Computed values

sodium orthoniobate (space group #12) by r2SCAN => calculated energy gap 4.50 eV
Mg(SeCN)$_2$ (space group #12) by HSE06 => calculated energy gap 4.43 eV
NaHg$_2$ (space group #191) by r2SCAN => optical transmission window width above the lowest-energy plasmon 0.32 eV, hyperbolic window width ΔE 0.31 eV, C*$_{ab}$ 11, CIE 1976 lightness (L*) 84, color coordinate a* 1, b* (yellowness/blueness) 11
ordered CoGe$_{0.5}$Si$_{0.5}$ (space group #4) by r2SCAN => net magnetization 0.00 μ_B/atom
CsK$_2$As$_7$P$_4$ (space group #1) by HSE06 => calculated smallest direct gap 2.31 eV
NaSr2MnH6 (space group Fm-3m) by r²SCAN+rVV10 => calculated energy gap 1.47 eV
YNi$_2$Be$_2$C (space group #139) by r2SCAN => mean atomic volume 12.2 A^3/atom
CsRhPt$_3$P$_2$ (space group #129) by r2SCAN => E$_f$ -0.60 eV per atom
Na$_3$H(OH)$_2$ (space group #5) by r2SCAN => total (electronic + ionic) dielectric constant 8.0
KSnP (space group #186) by r²SCAN+rVV10 => mass per unit volume 3.60 g/cm³, signed distance to the hull of all other phases (positive above) -43 meV atom⁻¹, atomisation energy per atom 3.11 eV per atom
AlB2-type LuB2 (space group P6/mmm) by r2SCAN => net magnetization 0.00 μ_B/atom
BaNi2P4 (space group I4/mmm) by PBEsol => mean atomic volume 17.2 A^3/atom
Nb$_2$MoAu$_2$ (space group #139) by r2SCAN => net magnetization 0.00 μ_B/atom
LaPd2P2 (space group I4/mmm) by r2SCAN => r2SCAN electron-phonon resistivity at 300 K in the lowest-resistivity direction 21.68 μΩ-cm, resistivity anisotropy ρ$_{max}$/ρ$_{min}$ (r2SCAN) 1.6, phonon-limited resistivity at 77 K from the Ziman formula (r2SCAN) 5.19 μΩ-cm, phonon-limited (1/ρ)(dρ/dT) at T = 300 K from r2SCAN 0.358 % per K, electron momentum relaxation time at 300 K (Drude model) 9.2 fs, Drude plasma frequency calculated with r2SCAN 4.28 eV
sodium aluminum fluoride (space group #148) by r2SCAN => mass per unit volume 2.95 g/cm³, atomisation energy per atom 4.60 eV per atom [expt.: Na3AlF6 (cryolite, P21/c): density = 2.98 g/cm³]
BaTb2ZnO5 (space group Pnma) by HSE06 (remark: 4f levels left out) => calculated smallest direct gap 4.63 eV